gaseous SnH2(NH2)2, name: diamidodihydridotin by ωB97M-V//ωB97X-D3(BJ) (remark: the ion is at best metastable) => Sn 5p contribution to the orbital occupied by the extra electron at the optimized anion geometry 41 %, N 2p contribution to the orbital occupied by the extra electron at the optimized anion geometry 20 %, Sn 5s contribution to the orbital occupied by the extra electron at the optimized anion geometry 16 %, H 1s contribution to the orbital occupied by the extra electron at the optimized anion geometry 16 %, added-electron orbital character not attributable to occupied free-atom shells (geometry-optimized anion) 6 %, rms radius of the added electron's orbital at the anion equilibrium geometry 2.3 Å
gaseous SnMe3(NEt2), name: (diethylamido)trimethyltin by ωB97M-V//ωB97X-D3(BJ) (remark: the ion is at best metastable) => Sn 5p contribution to the orbital occupied by the extra electron at the optimized anion geometry 34 %, Sn 5s contribution to the orbital occupied by the extra electron at the optimized anion geometry 17 %, N 2p contribution to the orbital occupied by the extra electron at the optimized anion geometry 16 %, C 2p contribution to the orbital occupied by the extra electron at the optimized anion geometry 13 %, H 1s contribution to the orbital occupied by the extra electron at the optimized anion geometry 6 %, C 2s contribution to the orbital occupied by the extra electron at the optimized anion geometry 5 %
gaseous SnH3(SMe), name: trihydrido(methanethiolato)tin by ωB97M-V//ωB97X-D3(BJ) => Sn 5p contribution to the orbital occupied by the extra electron at the optimized anion geometry 38 %, S 3p contribution to the orbital occupied by the extra electron at the optimized anion geometry 26 %, Sn 5s contribution to the orbital occupied by the extra electron at the optimized anion geometry 16 %, H 1s contribution to the orbital occupied by the extra electron at the optimized anion geometry 14 %, rms radius of the added electron's orbital at the anion equilibrium geometry 2.4 Å
gaseous SnH(NMe2), name: (dimethylamido)hydridotin by ωB97M-V//ωB97X-D3(BJ) => Sn 5p contribution to the orbital occupied by the extra electron at the optimized anion geometry 90 %, N 2p contribution to the orbital occupied by the extra electron at the optimized anion geometry 7 %, rms radius of the added electron's orbital at the anion equilibrium geometry 2.4 Å
gaseous SnMe2(vinyl), name: dimethyl(vinyl)tin by ωB97M-V//ωB97X-D3(BJ) => Sn 5p contribution to the orbital occupied by the extra electron at the optimized anion geometry 53 %, Sn 5s contribution to the orbital occupied by the extra electron at the optimized anion geometry 23 %, C 2p contribution to the orbital occupied by the extra electron at the optimized anion geometry 13 %, H 1s contribution to the orbital occupied by the extra electron at the optimized anion geometry 6 %, rms radius of the added electron's orbital at the anion equilibrium geometry 2.1 Å
gaseous SnBr2, name: tin dibromide by ωB97M-V//ωB97X-D3(BJ) => Sn 5p contribution to the orbital occupied by the extra electron at the optimized anion geometry 86 %, Br 4p contribution to the orbital occupied by the extra electron at the optimized anion geometry 11 %, rms radius of the added electron's orbital at the anion equilibrium geometry 2.1 Å
gaseous SnCl(NMe2), name: chloro(dimethylamido)tin by ωB97M-V//ωB97X-D3(BJ) => Sn 5p contribution to the orbital occupied by the extra electron at the optimized anion geometry 92 %, Cl 3p contribution to the orbital occupied by the extra electron at the optimized anion geometry 5 %, rms radius of the added electron's orbital at the anion equilibrium geometry 2.1 Å
gaseous SnF(NH2)2, name: diamidofluorotin by ωB97M-V//ωB97X-D3(BJ) => Sn 5p contribution to the orbital occupied by the extra electron at the optimized anion geometry 33 %, Sn 5s contribution to the orbital occupied by the extra electron at the optimized anion geometry 29 %, N 2p contribution to the orbital occupied by the extra electron at the optimized anion geometry 24 %, F 2p contribution to the orbital occupied by the extra electron at the optimized anion geometry 5 %, rms radius of the added electron's orbital at the anion equilibrium geometry 2.0 Å
gaseous SnMe3(SiMe3), name: trimethyl(trimethylsilyl)tin by ωB97M-V//ωB97X-D3(BJ) (remark: the ion is at best metastable) => Sn 5p contribution to the orbital occupied by the extra electron at the optimized anion geometry 31 %, C 2p contribution to the orbital occupied by the extra electron at the optimized anion geometry 16 %, Si 3p contribution to the orbital occupied by the extra electron at the optimized anion geometry 13 %, Sn 5s contribution to the orbital occupied by the extra electron at the optimized anion geometry 12 %, Si 3s contribution to the orbital occupied by the extra electron at the optimized anion geometry 8 %, C 2s contribution to the orbital occupied by the extra electron at the optimized anion geometry 6 %
gaseous SnMe3(OPh), name: trimethyl(phenoxo)tin by ωB97M-V//ωB97X-D3(BJ) => Sn 5p contribution to the orbital occupied by the extra electron at the optimized anion geometry 41 %, Sn 5s contribution to the orbital occupied by the extra electron at the optimized anion geometry 20 %, C 2p contribution to the orbital occupied by the extra electron at the optimized anion geometry 17 %, O 2p contribution to the orbital occupied by the extra electron at the optimized anion geometry 10 %, H 1s contribution to the orbital occupied by the extra electron at the optimized anion geometry 5 %, rms radius of the added electron's orbital at the anion equilibrium geometry 2.2 Å
gaseous SnH3F, name: fluorotrihydridotin by ωB97M-V//ωB97X-D3(BJ) => Sn 5p contribution to the orbital occupied by the extra electron at the optimized anion geometry 51 %, Sn 5s contribution to the orbital occupied by the extra electron at the optimized anion geometry 18 %, H 1s contribution to the orbital occupied by the extra electron at the optimized anion geometry 16 %, F 2p contribution to the orbital occupied by the extra electron at the optimized anion geometry 10 %, rms radius of the added electron's orbital at the anion equilibrium geometry 2.0 Å
gaseous SnEt2, name: diethyltin by ωB97M-V//ωB97X-D3(BJ) => Sn 5p contribution to the orbital occupied by the extra electron at the optimized anion geometry 95 %, rms radius of the added electron's orbital at the anion equilibrium geometry 2.3 Å
gaseous SnMe3(OCH2CF3), name: trimethyl(2,2,2-trifluoroethoxo)tin by ωB97M-V//ωB97X-D3(BJ) (remark: the ion is at best metastable) => Sn 5p contribution to the orbital occupied by the extra electron at the optimized anion geometry 41 %, Sn 5s contribution to the orbital occupied by the extra electron at the optimized anion geometry 19 %, C 2p contribution to the orbital occupied by the extra electron at the optimized anion geometry 14 %, O 2p contribution to the orbital occupied by the extra electron at the optimized anion geometry 10 %, H 1s contribution to the orbital occupied by the extra electron at the optimized anion geometry 6 %, added-electron orbital character not attributable to occupied free-atom shells (geometry-optimized anion) 5 %
gaseous SnMe(NMe2)3, name: tris(dimethylamido)(methyl)tin by ωB97M-V//ωB97X-D3(BJ) => Sn 5p contribution to the orbital occupied by the extra electron at the optimized anion geometry 34 %, N 2p contribution to the orbital occupied by the extra electron at the optimized anion geometry 27 %, Sn 5s contribution to the orbital occupied by the extra electron at the optimized anion geometry 18 %, H 1s contribution to the orbital occupied by the extra electron at the optimized anion geometry 6 %, C 2p contribution to the orbital occupied by the extra electron at the optimized anion geometry 5 %, N 2s contribution to the orbital occupied by the extra electron at the optimized anion geometry 4 %